Within HSE06-D3(BJ)//r2SCAN+rVV10, the reaction Si-H* + AlMe3 → Si-AlMe2* + CH4 (ligand exchange on a hydrogen-ended surface) on silicon (110) surface with one Si–H bond per top-layer atom (1.25 nm² cell) (remark: its k-points omit Γ, so the gap may be too wide) is found to have an E_LUMO of the reacted slab vs. vacuum (any gas-phase product removed) of -2.89 eV.